DFT results

Calculations on Fe(OH)3·H2O (R3) with r2SCAN+U+rVV10 yield a gain of the lowest order found, collinear or not, over the try's own of 11.4 meV per magnetic atom, a gain of a non-collinear order with the crystal held of 12.2 meV per magnetic atom, an angle between the nearest spins that lie on no one line of 120 °, a gain of a non-collinear order over the lowest collinear one of 11.4 meV per magnetic atom, a gain of a non-coplanar order over the lowest flat or collinear one of 0.0 meV per magnetic atom and a lead of the lowest order, collinear or not, over parallel spins of 94 meV per magnetic atom.